Q: What does r²SCAN give for an O atom (bonded to 1 Ga and 3 Zn; 2.89 Å from the defect) at an O vacancy holding two H (charge +2; as one H on metal and a hydroxyl; the missing O was bonded to 1 Ga and 2 Zn; nearest metals Ga at 2.1 Å, Zn at 2.2 Å, Zn at 2.5 Å, Zn at 3.3 Å and Ga at 3.9 Å) in InGaZnO4 in a low-density amorphous state at 5.53 g/cm³ (remark: not checked against measurements; a learned potential made the glass; without the cell's charged background, about 0.2 eV higher per unit of positive charge; with the core hole its sign may differ)?
A: The initial-state O 1s binding-energy shift (relative to its element's mean in the defect-free film) is 0.42 eV and the initial-state O 1s binding-energy shift (relative to the same atom without the defect) is 0.24 eV.